Li2MnTa3O8 (R3m), +2% uniaxial strain along [0001] by SevenNet-l3i5 (machine-learned potential) => average volume per atom 12 Å^3/atom